Simulation summary

Formula, Space group, Case, Functional, V/N [Å³ per atom]
C4HfSi3, #156, -, GGA-PBE, 11.3
AgCs2Sb, #63, no spin, r2SCAN meta-GGA, 42.5